crystal & case & theory & result \\
\hline
gaseous GaH2(AsH3) & name: (arsine)dihydridogallium & ωB97M-V without VV10//ωB97X-D3(BJ) & permanent dipole moment (PDM) 3.20 D \\
mercury–thallium neutral-atom pair in isolation & lowest electronic state found, positive when Tl carries the partial positive charge & scalar-relativistic r2SCAN & electric dipole moment μ(r = 0.45 Å) -0.15 D; electric dipole moment μ(r = 0.5 Å) 0.26 D; electric dipole moment μ(r = 0.6 Å) 0.49 D; electric dipole moment μ(r = 0.7 Å) 0.48 D; electric dipole moment μ(r = 0.8 Å) 0.51 D; electric dipole moment μ(r = 0.9 Å) 0.52 D \\